Simulation summary

We ran HSE06 on r²SCAN geometries on an O atom (bonded to 3 In and 1 Zn; 3.15 Å from the defect) at an O vacancy with one H 2.1 Å away (charge -1; as H on metal; the missing O was bonded to 3 In; the metals nearest to the vacant site are In at 1.7 Å, In at 1.8 Å, In at 2.2 Å, In at 3.6 Å and In at 3.9 Å) in amorphous In-Zn oxide (In:Zn = 5:1) (remark: such values missed their lab check; a learned potential made the glass; the structure isn't a minimum in HSE06; metals trap two of the electrons, and in HSE06 such forms are almost never as stable as charge +1) and found that its ¹⁷O quadrupolar coupling constant C_Q is -0.63 MHz.

When the band of the torsion of OH bonded to Si (one mode per cell) at the reacting site after the step Ge-O-H* + Hf(NMe2)4 → Ge-O-Hf(NMe2)3* + HNMe2 (earlier: GeCl4 binds at O-H and loses Cl as HCl, then H2O replaces the grafted group's Cl with OH, releasing HCl (three times)) on α-cristobalite SiO2(101) slab bearing 4.9 single silanols (≡Si-OH) per square nanometer of surface (1.6 nm² cell) is calculated with r²SCAN+rVV10 (remark: the product may have lower forms), the participation of the named motion in the band is 60 %.

When Al(C2H5)3 adsorbed on Al/Sc-terminated Al3Sc(111) precovered with 2.5 acac per nm² (2.03 nm² cell, acac: acetylacetonate) is calculated with rev-vdW-DF2 (remark: this method missed its lab check on clean surfaces; the clean surface's cell may differ in width), the change in E_ads with respect to the pristine surface (positive = less strongly bound) is 0.19 eV.

When a Cr_{La} center in hexagonal La2O3 (charge -2, spin 5/2, about C1 symmetry, nucleus: O with 3 La at 2.35 to 2.36 Å and 1 Cr at 2.63 Å, 2.63 Å from the atom with the most spin) is calculated with r²SCAN on HSE06 geometries (remark: this charge is never the stable one; the ground state is unsure; in a test radical the isotropic part was over 25% off the all-electron value), the a_iso(¹⁷O) is -5.38 MHz and the anisotropic ¹⁷O hyperfine coupling constant b (A∥ = a + 2b) is -0.34 MHz.

We ran r2SCAN meta-GGA on O replacing N at the metal-centered coherent twin boundary (cations on the twin plane), (111), in cubic HfN (Fm-3m) (remark: not checked against measurements; the reference site may not be converged) and found that its E_seg at the site nearest the fault plane, negative for binding is -0.055 eV and its Δγ per 1% of sites (dilute random solution estimate) is -1.0 mJ/m².

We ran HSE06 hybrid DFT on near-interface trivalent silicon (two Si back bonds, one O back bond), HfSiO4 on Si(001) (0.6 Å into the Si from interface 2, the lower (001) face of Si against HfSiO4, total charge 0, reaction: Si-Cl + H2O → Si-OH + HCl) (remark: one path at one site in one model; the molecule starts bonded to another atom; not checked against measurements) and found that its reaction energy is 1.42 eV.

When In2O3 (Ia-3) (bixbyite-type structure, in tension along [111], other stresses relaxed) is calculated with RPBE (remark: the same calculation in r2SCAN missed its lab check; earlier instabilities weren't tested), the ideal strength in tension (first peak of the true stress vs. strain curve) is 9.89 GPa.

We ran r²SCAN+rVV10 on antipolar orthorhombic (Pbca) Hf0.5Zr0.5O2 doped with 12.5 cat.% Ga, charge-compensated by oxygen vacancies on 3.12% of the O sites (clamped to the polar phase's (111) plane at +2% biaxial strain, in its own lowest orientation, one quasi-random Hf14Zr14Ga4O62 cell) (remark: not checked against measurements) and found that its calculated band gap (counting any defect levels) is 4.28 eV.

We ran rev-vdW-DF2 on the reaction CH3CH(CH3)OH* → CH3CH(CH3)O* + H* on Rh(111) precovered with 1.9 (Cp) per nm² (1.57 nm² cell) and found that its oxygen-hydrogen distance in the activated complex (bond being broken) is 1.51 Å, its magnitude of the TS imaginary frequency with the slab atoms held fixed is 627 cm-1, its Q_ads^TS (Bader, net) is -0.31 e and its ΔZPE‡ (forward) is -0.23 eV.

When H at the Σ13 (510)[001] symmetric tilt grain boundary in bcc W (most stable site, one solute atom per 0.77 nm²) is calculated with r2SCAN meta-GGA, the nearest W neighbour distance from the H solute is 1.94 Å, the Bader charge of the hydrogen solute is -0.47 e and the hydrogen solute atomic volume from Voronoi analysis is 11.4 Å3.

We ran r²SCAN+rVV10 on the removal of one surface atom as Ag(g) on Ag(111) + 3.5 S/nm² (adsorbed on the bare surface) (0.86 nm² cell) (remark: not checked against measurements; an upper bound) and found that its lowest-energy removal cost among the sites examined, any ligands taken off the surface is 3.35 eV.

We ran PBEsol on rescaled r²SCAN geometries on F migration by the interstitial mechanism in Ti5Si3 (P63/mcm) (remark: not checked against measurements) and found that its diffusion barrier along [001] without ZPE correction is 1.80 eV and its diffusion barrier along [001] with r2SCAN zero-point correction is 1.80 eV.

When one impact of a neutral 25 eV Ar atom on chlorine-terminated germanium (100) in the 2×1 reconstruction (one Cl at each end of every dimer) (incident along the normal, on a line that passes 0.71 Å from Ge 2.6 Å below the top and 1.29 Å from Ge 4.0 Å below the top, slab at 0 K, depths below the host's highest atom, negative above it) is calculated with r²SCAN molecular dynamics (remark: one trajectory, not a mean), the kinetic energy (KE) of the bombarding particle after 1.2 fs is 25.03 eV, the kinetic energy (KE) of the bombarding particle after 7.1 fs is 24.97 eV, the kinetic energy (KE) of the bombarding particle after 13 fs is 24.57 eV, the kinetic energy (KE) of the bombarding particle after 19 fs is 23.57 eV, the kinetic energy (KE) of the bombarding particle after 25.2 fs is 22.61 eV and the kinetic energy (KE) of the bombarding particle after 31.4 fs is 22.83 eV.

We ran binary-encounter-Bethe (BEB) theory on Hartree-Fock orbitals with an ωB97M-V threshold on gaseous GaBr3 (name: gallium tribromide) (remark: this method missed its lab check) and found that its maximum total electron-impact ionization cross section is 13.8 Å².

When substitutional C on the Si site near the SiO2/4H-SiC(11-20) interface (2.0 Å into the amorphous SiO2 from interface 2, at a site bonded to 1 C + 3 O, Fermi level at the VBM of 4H-SiC, against graphite and Si) is calculated with HISS (remark: one site in one model; not checked against measurements), the formation energy (q = +1) is 5.32 eV and the formation energy (q = 0) is 6.86 eV.

When the adjacent Mn_W–O_Se complex in free-standing monolayer 2H-WSe2 is calculated with HSE06 hybrid DFT (remark: such sites, shapes and spins missed their lab check), the nearest-neighbor Mn–O distance in charge state -2 is 2.13 Å, the Bader (QTAIM) charge of the Mn atom, q = -2 is 1.17 e, the nearest-neighbor O–W distance in charge state -2 is 1.99 Å and the Bader (QTAIM) charge of the O atom, q = -2 is -1.18 e.